Calculated properties

Formula & Case & Theory & Remark & ²⁹Si isotropic hyperfine coupling constant [MHz] & Axial component b of the ²⁹Si hyperfine tensor (A∥ = a + 2b) [MHz] \\
\hline
Si-I & interstitial Si, charge -1, spin 1/2, about C2v symmetry, nucleus: Si with 4 Si at 2.29 to 2.46 Å, part of the defect and with the most spin, mean of 2 alike & PBEsol on HSE06 geometries & probably depends on the cell's size; sensitive to the k-mesh; the isotropic part lacks core polarization & -11.1 & -11.7 \\